Calculated properties

[rMS-RPBEl] Zn2HfGeO6 (R3): heat of formation = -1.88 eV atom⁻¹
[HSE06 hybrid DFT] orthorhombic Sc₃ZnN (Cmcm, #63) (remark: doubtful: it includes the strain energy of another functional's geometry): heat of formation = -0.97 eV atom⁻¹
[HSE06 hybrid DFT] tetragonal AlSnS₂ (I4/mcm, #140) (remark: doubtful: it includes the strain energy of another functional's geometry): heat of formation = -0.76 eV atom⁻¹
[rVV10] monoclinic Sr₇Ca₃ (C2/m, #12) (remark: doubtful: it includes the strain energy of another functional's geometry): heat of formation = 0.02 eV atom⁻¹
[r2SCAN meta-GGA] TiWO4 (C2/m): heat of formation = -2.54 eV atom⁻¹
[r2SCAN meta-GGA] hexagonal Zr₄InC₂S (P6̄m2, #187): heat of formation = -1.24 eV atom⁻¹
[mBEEF] monoclinic TiV₂Nb₂Cr₂ (C2/m, #12) (remark: doubtful: it includes the strain energy of another functional's geometry): heat of formation = 0.13 eV atom⁻¹
[r2SCAN meta-GGA] La2Ir3Hg (R-3m): heat of formation = -0.54 eV atom⁻¹
[HSE06 hybrid DFT] monoclinic HfTaNbWC₄ (Cm, #8): heat of formation = -0.60 eV atom⁻¹
[r2SCAN meta-GGA] orthorhombic Zr₃NbN₃ (Cmcm, #63): heat of formation = -1.60 eV atom⁻¹
[r2SCAN+SOC] monoclinic WMo₂Al₈ (C2/m, #12) (remark: doubtful: it includes the strain energy of another functional's geometry): heat of formation = -0.31 eV atom⁻¹
[SCAN+rVV10] HfZr2S6 (P-31m): heat of formation = -1.84 eV atom⁻¹